Computed values

Within HSE06, of the electrons alone, at long wavelengths, Ac2MgHfO6 in P21/c is found to have a refractive index of 2.029 and a birefringence of 0.018.
Within r2SCAN, of the electrons alone, at long wavelengths, Mo1 O12 Ti3 Y2 in No. 4 is found to have a refractive index of 2.378 and a birefringence of 0.203.
Na2 S4 Si1 Zn1 in No. 82 was studied in r2SCAN, of the electrons alone, at long wavelengths, where its refractive index equals 2.025 and its birefringence equals 0.005.
Within r2SCAN, of the electrons alone, at long wavelengths, La1 Na1 Se2 in No. 166 is found to have a refractive index of 2.302 and a birefringence of 0.265.
Within r2SCAN, of the electrons alone, at long wavelengths, sodium bismuth disulfide (NaBiS2) in No. 15 is found to have a refractive index of 3.063 and a birefringence of 0.631.
Within r2SCAN, of the electrons alone, at long wavelengths, NaSrAs in P-62m is found to have a refractive index of 2.702 and a birefringence of 0.009.
Li5 Na1 Sb2 in No. 115 was studied in r2SCAN, of the electrons alone, at long wavelengths, where its refractive index equals 2.928 and its birefringence equals 0.005.
SrBi2Al2O7 in I4/mmm was studied in r2SCAN, of the electrons alone, at long wavelengths, where its refractive index equals 2.348 and its birefringence equals 0.245.
scheelite-type PbWO4 in I41/a was studied in r2SCAN, of the electrons alone, at long wavelengths, where its refractive index equals 2.137 and its birefringence equals 0.062. Experimentally, it has a refractive index of 2.3 (single crystal) and a size of the birefringence of 0.08 (stolzite, at 589 nm).
Ca1 Cs4 F12 Mg3 in No. 166 was studied in r2SCAN, of the electrons alone, at long wavelengths, where its refractive index equals 1.491 and its birefringence equals 0.008.
Within r2SCAN, of the electrons alone, at long wavelengths, lithium aluminum hexafluoride (Li3AlF6) in No. 5 is found to have a refractive index of 1.372 and a birefringence of 0.020. In the lab, Li3AlF6 (Pna21) shows a refractive index of 1.3714.
Within r2SCAN, of the electrons alone, at long wavelengths, ZrTi2S6 in C2/m is found to have a refractive index of 3.458 and a birefringence of 1.326.
F2 O8 P3 Sc1 in No. 5 was studied in r2SCAN, of the electrons alone, at long wavelengths, where its refractive index equals 1.416 and its birefringence equals 0.039.
dirubidium tungstate (Rb2WO4) in No. 63 was studied in r2SCAN, of the electrons alone, at long wavelengths, where its refractive index equals 1.562 and its birefringence equals 0.008.
Within r2SCAN, of the electrons alone, at long wavelengths, Ga2(CN2)3 in R-3c is found to have a refractive index of 2.051 and a birefringence of 0.681.
Within r2SCAN, of the electrons alone, at long wavelengths, Cu1 Ge1 La3 S7 in No. 173 is found to have a refractive index of 2.591 and a birefringence of 0.049.
Within r2SCAN, of the electrons alone, at long wavelengths, O3 Sb1 Sc1 in No. 62 is found to have a refractive index of 2.391 and a birefringence of 0.104.
B2 Se4 Zn1 in No. 82 was studied in r2SCAN, of the electrons alone, where its refractive index equals 2.679 and its birefringence equals 0.024.
Within r2SCAN, of the electrons alone, at long wavelengths, Li2 O6 Sb1 Ta1 in No. 2 is found to have a refractive index of 1.879 and a birefringence of 0.311.
Ba1 O12 Rb4 W3 in No. 173 was studied in r2SCAN, of the electrons alone, at long wavelengths, where its refractive index equals 1.575 and its birefringence equals 0.006.
Na2Sr(CO3)2 in P1 was studied in r2SCAN, of the electrons alone, at long wavelengths, where its refractive index equals 1.571 and its birefringence equals 0.141.
F9 Rb1 Ti2 in No. 15 was studied in r2SCAN, of the electrons alone, at long wavelengths, where its refractive index equals 1.486 and its birefringence equals 0.025.
F1 Na3 Te1 in No. 194 was studied in r2SCAN, of the electrons alone, at long wavelengths, where its refractive index equals 1.938 and its birefringence equals 0.060.
As2 F18 Na3 Sb1 in No. 147 was studied in r2SCAN, of the electrons alone, at long wavelengths, where its refractive index equals 1.362 and its birefringence equals 0.003.